First-principles data

formula, space group, system, method, remark, surface energy [J/m²]
Ca2MnNb2NiO12Sr2, "Cc, no. 9", (100) slab, DFT-r2SCAN, -, 1.25
Ti4Fe3Cu, Im-3m, (211) surface, DFT-r2SCAN, -, 2.31
B3Co4Fe3Lu2, "P6/mmm, no. 191", (10-11) slab, DFT-r2SCAN, -, 2.61
MgO4SiV, "Pnma, no. 62", (010) slab, DFT-r2SCAN, -, 1.52
AgCl5Li2Na2, "Immm, no. 71", (103) slab, DFT-r2SCAN, -, 0.24
BeNa2O2, "Ibam, no. 72", (101) slab, DFT-r2SCAN, -, 0.80
BiCdNa, "Pnma, no. 62", (013) slab, DFT-r2SCAN, -, 0.35
SrFeO(BO3), Pnma, (100) surface, r²SCAN+U, -, 0.69
Mn3Nb3Si2Zn, "P-62m, no. 189", (0001) slab, DFT-r2SCAN, -, 2.34
CCoCr3NiSi, "F-43m, no. 216", (110) slab, DFT-r2SCAN, -, 2.55
BFeMg2O5 ludwigite, -, (201) slab, r²SCAN+U, -, 1.19
GeLi3S2, "R-3m, no. 166", (01-15) slab, DFT-r2SCAN, perhaps lowered by a distortion, 0.48
VMo, Fd-3m, (211) surface, DFT-r2SCAN, -, 3.18
Ba2Sb, "I4/mmm, no. 139", (101) slab, r²SCAN+rVV10, -, 0.48
CoFe14Ge, "Cmmm, no. 65", (110) slab, DFT-r2SCAN, -, 2.40
chalcopyrite As2SnZn, -, (101) slab, r²SCAN+rVV10, may be polar, 0.93
tetragonal CsN3, -, (100) slab, DFT-r2SCAN, -, 0.17
AlW4, "I4/m, no. 87", (210) slab, DFT-r2SCAN, -, 3.20
Ni5SiB2, I4/mcm, "(001) surface, no spin", DFT-r2SCAN, -, 2.09
GaMn3N, "Cmcm, no. 63", (131) slab, DFT-r2SCAN, -, 1.33
GaLi2Mn2Te5, "P1, no. 1", (-111) slab, DFT-r2SCAN, -, 0.36
Co9Ta2Ti, "P-3m1, no. 164", (10-10) slab, DFT-r2SCAN, -, 2.73
Mn3Ti2Zr, "R3m, no. 160", (0001) slab, DFT-r2SCAN, -, 2.13
orthorhombic LaYO3, Pnma, (100) surface, DFT-r2SCAN, -, 1.11
AgF4Na, "I4/mcm, no. 140", (100) slab, DFT-r2SCAN, -, 0.30
Cs4HgCdAsP, R3m, (0001) surface, DFT-r2SCAN, -, 0.18
NbV5C3, C2/m, (010) surface, DFT-r2SCAN, -, 2.81
ClF5, I4, (130) surface, DFT-r2SCAN, perhaps lowered by a distortion, 0.01
Al2GaO6Sc, "Pna21, no. 33", (102) slab, DFT-r2SCAN, -, 1.63
As2Cs2SV2, "Cmmm, no. 65", (010) slab, r²SCAN+rVV10, -, 0.12
FeBrCl2, C2/c, (20-1) surface, r²SCAN+U+rVV10, -, 0.20
WOs, Pmma, (100) surface, DFT-r2SCAN, -, 2.70